DFT results

WC gives the (11-20) MoSi3C4 surface in No. 156 (7.8 Å thick layer) a density of states within about 0.2 eV of the Fermi level of 0.270 states/eV per atom.
PBE+D3 predicts that the (1 1 1) fluorite-type LuH2 surface in No. 225 (5.8 Å thick layer) has a density of states within about 0.2 eV of the Fermi level of 0.229 states/eV per atom.
PBEsol gives the (11-20) GdZnSi surface in No. 187 (4.1 Å thick layer) a density of states within about 0.2 eV of the Fermi level of 0.987 states/eV per atom, a spin polarisation near the Fermi level of -23.06 % and a largest spin moment on one atom of 6.855 μB.
PBE+rVV10L gives the (10-11) GeSb2Te4 surface in No. 166 (7.3 Å thick layer) a density of states within about 0.2 eV of the Fermi level of 0.504 states/eV per atom.
PBE gives Ni2AlSb in No. 25 a density of states within about 0.2 eV of the Fermi level of 0.413 states/eV per atom and a mean Fermi velocity of 4.917 10⁵ m/s.
PBEsol gives the (1 0 0) TaWN2 surface in No. 31 (9.2 Å thick layer) a density of states within about 0.2 eV of the Fermi level of 0.397 states/eV per atom.
revPBE predicts that a thin (001)-oriented layer of TaSi2 (thickness ~9 Å, Hf replacing the outermost Ta atoms) has a density of states within about 0.2 eV of the Fermi level of 0.516 states/eV per atom.
PBEsol gives the (100) surface of Rh3Te2 in Cmcm (5.5 Å film) a density of states within about 0.2 eV of the Fermi level of 1.034 states/eV per atom.
LDA gives the (1 1 0) MnFeAl2 surface in No. 123 (8.1 Å thick layer) a density of states within about 0.2 eV of the Fermi level of 1.000 states/eV per atom, a spin polarisation near the Fermi level of -51.77 % and a largest spin moment on one atom of 2.622 μB.
r²SCAN gives TiAg in No. 129 a density of states within about 0.2 eV of the Fermi level of 0.400 states/eV per atom.
PBE+D3(BJ) gives a 2D sheet of HfTaSe4 in No. 10 (1 layer thick) a density of states within about 0.2 eV of the Fermi level of 0.366 states/eV per atom.
PBEsol predicts that ordered W0.5Mo0.5N in No. 25 has a density of states within about 0.2 eV of the Fermi level of 0.517 states/eV per atom, a shear modulus (Hill average) of 182.4 GPa and a Young's modulus (Hill average) of 473.4 GPa.
r²SCAN gives the (11-20) CdSnSb2 surface in No. 160 (6.9 Å thick layer) a density of states within about 0.2 eV of the Fermi level of 0.510 states/eV per atom.
PBEsol predicts that a thin (101)-oriented layer of TiH2 (thickness ~8 Å, Cl replacing the outermost H atoms) has a density of states within about 0.2 eV of the Fermi level of 0.409 states/eV per atom.
r2SCAN+rVV10 gives a 2D sheet of MoReS4 in No. 12 (1 layer thick) a density of states within about 0.2 eV of the Fermi level of 0.482 states/eV per atom.
r²SCAN gives Sn in No. 64 a density of states within about 0.2 eV of the Fermi level of 0.533 states/eV per atom.
optB88-vdW gives a 2D sheet of HfZrTaS6 in No. 8 (1 layer thick) a density of states within about 0.2 eV of the Fermi level of 0.319 states/eV per atom.
r²SCAN gives the (100) surface of D022 NbPd3 in I4/mmm (7.8 Å film) a density of states within about 0.2 eV of the Fermi level of 0.853 states/eV per atom.
PBEsol predicts that a thin (001)-oriented layer of CrO2 (thickness t ≈ 7 Å) has a density of states within about 0.2 eV of the Fermi level of 0.170 states/eV per atom, a spin polarisation near the Fermi level of 83.49 % and a largest spin moment on one atom of 2.611 μB.
PBE predicts that the (0 0 1) C11b WSi2 surface (15.7 Å thick layer) has a density of states within about 0.2 eV of the Fermi level of 0.384 states/eV per atom.
PBE+D3(BJ) predicts that a sheet of Ca2CuO2Br2 in I4/mmm (2 layers) has a density of states within about 0.2 eV of the Fermi level of 0.121 states/eV per atom.
PBE predicts that the (0 1 0) ordered Ta0.5Nb0.5WO4 surface in No. 65 (3.5 Å thick layer) has a density of states within about 0.2 eV of the Fermi level of 0.512 states/eV per atom.
PBE gives the (11-20) TiNbCN surface in No. 160 (6.2 Å thick layer) (remark: doubtful) a density of states within about 0.2 eV of the Fermi level of 0.475 states/eV per atom.
PBEsol gives the (110) surface of Heusler TiAlRu2 in Fm-3m (8.5 Å film) a density of states within about 0.2 eV of the Fermi level of 0.698 states/eV per atom.